| compound | space group | functional | cell volume per atom [A^3/atom] |
|---|---|---|---|
| gamma-titanium monohydride | P4₂/mmc | DFT (PBE) | 10.0 |